Computed values

r²SCAN run on ZnOs2O6 (P42/mnm) finished: ΔE to next VB (same spin) = 0.00 eV
r²SCAN run on PuCuLiSe3 (Cmcm) finished: ΔE to next VB (same spin) = 0.09 eV
r²SCAN+U run on Fr2VOF4·H2O (C2/c) finished: ΔE to next VB (same spin) = 0.00 eV, energy distance to the opposite-spin VBM = 2.52 eV
r²SCAN run on KAmO3 (Pm-3m) finished: ΔE to next VB (same spin) = 0.32 eV
r²SCAN run on Co2Ca5N6 (C2/c) finished: ΔE to next VB (same spin) = 0.00 eV
r²SCAN+U run on PuNiPb2O8 (Cmmm) finished: ΔE to next VB (same spin) = 0.66 eV
r²SCAN run on Cu2KH3P2O8F2 (C2/m) finished: ΔE to next VB (same spin) = 0.47 eV
r²SCAN+rVV10 run on TaTl2Br4Cl2 (C2/m) finished: ΔE to next VB (same spin) = 2.17 eV
r²SCAN run on NpMnRbO6 (P312) finished: ΔE to next VB (same spin) = 0.03 eV
r²SCAN run on NaCuPaS3 (Cmcm) finished: ΔE to next VB (same spin) = 0.00 eV
r²SCAN+U+rVV10 run on Mg2CoI6 (P-31m) finished: ΔE to next VB (same spin) = 0.00 eV
r²SCAN run on Li2MnRhO6 (C2) finished: ΔE to next VB (same spin) = 0.04 eV
r²SCAN+U run on inverse spinel nickel cobaltite (Imma) finished: ΔE to next VB (same spin) = 0.01 eV
r²SCAN run on RuIn3K4O8 (R-3m) finished: ΔE to next VB (same spin) = 0.02 eV
r²SCAN run on Ag2SbO4 (P4122) finished: ΔE to next VB (same spin) = 0.00 eV
r²SCAN run on UCu2Ra2S5 (C2/m) finished: ΔE to next VB (same spin) = 0.30 eV
r²SCAN+U run on ZnFeF5·2H2O (Imma) finished: ΔE to next VB (same spin) = 0.06 eV
r²SCAN run on FeGeOS (Pca21) finished: ΔE to next VB (same spin) = 0.00 eV
r²SCAN run on PtCo2Rb2S4 (Fmmm) finished: ΔE to next VB (same spin) = 0.02 eV
r²SCAN+U run on VLaSrO4 (Cc) finished: ΔE to next VB (same spin) = 0.01 eV
r²SCAN+rVV10 run on TcNa2I6 (R-3) finished: ΔE to next VB (same spin) = 0.12 eV
r²SCAN run on MnK2CsH6 (I4/mmm) finished: ΔE to next VB (same spin) = 0.00 eV
r²SCAN+U+rVV10 run on Co2YRbCl8 (C2/m) finished: ΔE to next VB (same spin) = 0.00 eV
r²SCAN+rVV10 run on MnAgCsTe2 (Cmme) finished: ΔE to next VB (same spin) = 0.00 eV